At the the study of adsorption in HSE06+D4 (starting from r2SCAN's structures) level, the (31-1) facet of monoclinic Zr2Mo2C3 (C2/m) shows an adsorption energy of H by HSE06+D4 of -1.10 eV, an adsorption energy of Cl by HSE06+D4 of -2.57 eV and an adsorption energy of H less that of Cl by HSE06+D4 of 1.47 eV.
According to the study of adsorption in HSE06+D4 (starting from r2SCAN+rVV10's structures), the (001) facet of scheelite-type HfGeO4 has an adsorption energy of H by HSE06+D4 of 0.73 eV.
At the the study of adsorption in HSE06+D4 (starting from r2SCAN's structures) level, the (103) facet of tetragonal LaPd2Si2 (I4/mmm) shows an adsorption energy of H by HSE06+D4 of -0.67 eV, an adsorption energy of CO by HSE06+D4 of -1.45 eV and an adsorption energy of H less that of CO by HSE06+D4 of 0.79 eV.
At the the study of adsorption in HSE06+D4 (starting from r2SCAN's structures) level, the (112) facet of tetragonal Rh2HfSn (I4/mmm) shows an adsorption energy of H by HSE06+D4 of -0.63 eV, an adsorption energy of S by HSE06+D4 of -1.94 eV and an adsorption energy of H less that of S by HSE06+D4 of 1.31 eV.
At the the study of adsorption in HSE06+D4 (starting from r2SCAN's structures) level, the (101) surface of Pr3NbO7 (Cmcm) shows an adsorption energy of H by HSE06+D4 of 0.331 eV.
At the the study of adsorption in HSE06+D4 (starting from r2SCAN's structures) level, the (0001) facet of hexagonal Nb3Ge2 (P6_3/mcm) shows an adsorption energy of H by HSE06+D4 of -1.21 eV, an adsorption energy of N by HSE06+D4 of -2.26 eV and an adsorption energy of H less that of N by HSE06+D4 of 1.05 eV.
At the the study of adsorption in HSE06+D4 (starting from r2SCAN's structures) level, the (001) facet of tetragonal In2S3 (remark: at this coverage) shows an adsorption energy of H by HSE06+D4 of 0.82 eV.
At the the study of adsorption in HSE06+D4 (starting from r2SCAN+rVV10's structures) level, the (10-11) facet of trigonal CaZn2P2 (P-3m1) (slab: large) (remark: at this coverage) shows an adsorption energy of H by HSE06+D4 of 1.31 eV.
According to the study of adsorption in HSE06+D4 (starting from r2SCAN's structures), the (10-17) facet of rhombohedral Hf4N3 (R3m) (remark: on one of two sides that nearly tie) has an adsorption energy of H by HSE06+D4 of -1.26 eV.
At the the study of adsorption in HSE06+D4 (starting from r2SCAN's structures) level, the (0001) facet of rhombohedral Y4CN (R-3m) (remark: on one of two sides that nearly tie) shows an adsorption energy of H by HSE06+D4 of -1.53 eV and an adsorption energy of H less that of N by HSE06+D4 of 1.14 eV.
According to the study of adsorption in HSE06+D4 (starting from r2SCAN's structures), the (112) facet of D022 TiAl3 (I4/mmm) has an adsorption energy of H by HSE06+D4 of -0.73 eV.
At the the study of adsorption in HSE06+D4 (starting from r2SCAN's structures) level, the (111) facet of β-Mg2Si (remark: at this coverage) shows an adsorption energy of H by HSE06+D4 of 0.93 eV.
At the the study of adsorption in HSE06+D4 (starting from r2SCAN+rVV10's structures) level, the (112) facet of tetragonal Cu2BeSnTe4 (I-42m) (slab: large) shows an adsorption energy of H by HSE06+D4 of -0.68 eV.
At the the study of adsorption in HSE06+D4 (starting from r2SCAN's structures) level, the (111) facet of triclinic Ag2C3Se3 (P-1) shows an adsorption energy of H by HSE06+D4 of 0.14 eV, an adsorption energy of CO by HSE06+D4 of -0.35 eV and an adsorption energy of H less that of CO by HSE06+D4 of 0.49 eV.
According to the study of adsorption in HSE06+D4 (starting from r2SCAN+rVV10's structures), the (0001) facet of rhombohedral SbSiTe3 (R-3) (remark: at this coverage) has an adsorption energy of H by HSE06+D4 of 1.20 eV.
According to the study of adsorption in HSE06+D4 (starting from r2SCAN+rVV10's structures), the (10-14) facet of rhombohedral RbLuSe2 (R-3m) has an adsorption energy of H by HSE06+D4 of 1.67 eV.